Computed values

Within r2SCAN+U, the O 1s level in O₂V(M1) in P2₁/c is found to have a core-electron binding energy (CEBE) measured from the VB top of 528.73 eV.
Within HSE, the S 2p3/2 level in tetradymite (Bi₂STe₂) in R3̄m is found to have a core-electron binding energy (CEBE) measured from the VB top of 160.15 eV.
Within r²SCAN, the Y 3d core level of YScO3 in Pnma (reference: yttrium, in space group 194) is found to have a core-electron binding energy (CEBE) measured from the VB top of 155.02 eV, a core-level shift (CLS) of -0.78 eV, an initial-state core-level shift of -3.02 eV and a final-state screening contribution to the chemical shift of 2.25 eV.
Within r²SCAN, the Ge 3d level in chalcopyrite As₂GeMg (reference: germanium, in space group 227) is found to have a core-electron binding energy (CEBE) measured from the VB top of 29.56 eV, a core-level shift (CLS) of 0.20 eV, an initial-state core-level shift of 0.09 eV and a final-state screening contribution to the chemical shift of 0.12 eV.
The Bi 4f7/2 core level of Bi3SbTe6 in R-3m was studied in HSE, where its core-electron binding energy (CEBE) measured from the VB top equals 156.31 eV.
The Se 3d level in chalcopyrite AgGaSe₂ (reference: 2H-NbSe2, in space group 194) was studied in r²SCAN, where its core-electron binding energy (CEBE) measured from the VB top equals 53.83 eV, its core-level shift (CLS) equals 0.73 eV, its initial-state core-level shift equals 0.15 eV and its final-state screening contribution to the chemical shift equals 0.58 eV.
The Zn 2p core level of Mg2ZnO3 in P-3m1 (reference: zinc, in space group 194) was studied in r²SCAN, where its core-electron binding energy (CEBE) measured from the VB top equals 1019.82 eV, its core-level shift (CLS) equals -1.98 eV, its initial-state core-level shift equals -4.38 eV and its final-state screening contribution to the chemical shift equals 2.40 eV.
Within HSE, the Y 3d5/2 level in orthorhombic O₇RuY₃ in C222₁ is found to have a core-electron binding energy (CEBE) measured from the VB top of 153.20 eV.
The Al 2p3/2 level in rhombohedral Al₇GaO₁₂ in R3̄ was studied in HSE, where its core-electron binding energy (CEBE) measured from the VB top equals 70.87 eV.
Within r2SCAN+U, the Mg 2p3/2 level in cubic Mg₃NiO₄ in Pm3̄m is found to have a core-electron binding energy (CEBE) measured from the VB top of 49.14 eV.
Within HSE, the Mg 2p3/2 level in alpha-Mg₂O₄Si is found to have a core-electron binding energy (CEBE) measured from the VB top of 46.99 eV.
Within HSE, the Ga 2p3/2 level in orthorhombic Ga₆La₄O₁₅ in Ima2 is found to have a core-electron binding energy (CEBE) measured from the VB top of 1112.05 eV.
Within r²SCAN, the O 1s level in orthorhombic Ca₂NO₃P in Pnma (reference: IrO2, in space group 136) is found to have a core-electron binding energy (CEBE) measured from the VB top of 530.04 eV, a core-level shift (CLS) of 0.04 eV, an initial-state core-level shift of -2.37 eV and a final-state screening contribution to the chemical shift of 2.41 eV.
Within HSE, the Si 2p3/2 level in orthorhombic O₂Si in Ibam is found to have a core-electron binding energy (CEBE) measured from the VB top of 98.98 eV.
The Y 3d core level of La3YO6 in R-3 (reference: yttrium, in space group 194) was studied in r²SCAN, where its core-electron binding energy (CEBE) measured from the VB top equals 154.40 eV, its core-level shift (CLS) equals -1.40 eV, its initial-state core-level shift equals -3.75 eV and its final-state screening contribution to the chemical shift equals 2.36 eV.
The Bi 4f level in hexagonal Bi₂O₉Si₃ in P6₃/m (reference: bismuth, in space group 166) was studied in r²SCAN, where its core-electron binding energy (CEBE) measured from the VB top equals 157.50 eV, its core-level shift (CLS) equals 0.50 eV, its initial-state core-level shift equals -1.30 eV and its final-state screening contribution to the chemical shift equals 1.81 eV.
Within HSE, the Zn 2p3/2 level in zinc-blende OZn is found to have a core-electron binding energy (CEBE) measured from the VB top of 1016.51 eV.
The O 1s level in K2NiF4-type Ca₂GeO₄ in I4/mmm was studied in HSE, where its core-electron binding energy (CEBE) measured from the VB top equals 526.91 eV.
The Ag 3d level in orthorhombic Ag₃PS₄ in Pmn2₁ (reference: silver, in space group 225) was studied in r²SCAN, where its core-electron binding energy (CEBE) measured from the VB top equals 367.63 eV, its core-level shift (CLS) equals -0.67 eV, its initial-state core-level shift equals -1.58 eV and its final-state screening contribution to the chemical shift equals 0.91 eV.
Within r²SCAN, the Sn 3d level in dolomite-type B₂CaO₆Sn (reference: white tin, in space group 141) is found to have a core-electron binding energy (CEBE) measured from the VB top of 484.66 eV, a core-level shift (CLS) of -0.24 eV, an initial-state core-level shift of -2.37 eV and a final-state screening contribution to the chemical shift of 2.14 eV.
The O 1s level in M'-GdO₄Ta was studied in HSE, where its core-electron binding energy (CEBE) measured from the VB top equals 526.40 eV.
The W 4f7/2 level in hexagonal MoSe₄W in P6̄m2 was studied in HSE, where its core-electron binding energy (CEBE) measured from the VB top equals 31.49 eV.
Within r²SCAN, the Se 3d level in alpha-Bi₂O₅Se (reference: 2H-NbSe2, in space group 194) is found to have a core-electron binding energy (CEBE) measured from the VB top of 56.66 eV, a core-level shift (CLS) of 3.56 eV, an initial-state core-level shift of 2.07 eV and a final-state screening contribution to the chemical shift of 1.48 eV.
The Ba 3d level in orthorhombic BaCuSe₃Y in Cmcm (reference: barium, in space group 229) was studied in r²SCAN, where its core-electron binding energy (CEBE) measured from the VB top equals 780.09 eV, its core-level shift (CLS) equals -0.41 eV, its initial-state core-level shift equals -1.66 eV and its final-state screening contribution to the chemical shift equals 1.25 eV.
The O 1s core level of spinel Cu2GeO4 in I41/amd was studied in HSE, where its core-electron binding energy (CEBE) measured from the VB top equals 527.48 eV.
Within HSE, the Cl 2p3/2 level in cubic B₇ClCu₃O₁₃ boracite is found to have a core-electron binding energy (CEBE) measured from the VB top of 194.84 eV.
The Sr 3d core level of SrY2O4 in Pnma (reference: strontium, in space group 225) was studied in r²SCAN, where its core-electron binding energy (CEBE) measured from the VB top equals 131.31 eV, its core-level shift (CLS) equals -2.89 eV, its initial-state core-level shift equals -4.49 eV and its final-state screening contribution to the chemical shift equals 1.60 eV.
Within HSE, the Te 3d5/2 level in tetragonal Ba₄In₂S₅Te₂ in P4/mbm is found to have a core-electron binding energy (CEBE) measured from the VB top of 568.62 eV.
The W 4f7/2 core level of scheelite SrWO4 in I41/a was studied in HSE, where its core-electron binding energy (CEBE) measured from the VB top equals 31.89 eV.
Within HSE, the Au 4f7/2 level in cubic Au₃La₃Sb₄ in I4̄3d is found to have a core-electron binding energy (CEBE) measured from the VB top of 83.61 eV.
Within HSE, the Mg 2p3/2 level in γ-GeMg₂O₄ is found to have a core-electron binding energy (CEBE) measured from the VB top of 46.45 eV.
Within r²SCAN, the O 1s core level of Li2TaNbO6 in R3 (reference: IrO2, in space group 136) is found to have a core-electron binding energy (CEBE) measured from the VB top of 527.60 eV, a core-level shift (CLS) of -2.40 eV, an initial-state core-level shift of -3.84 eV and a final-state screening contribution to the chemical shift of 1.44 eV.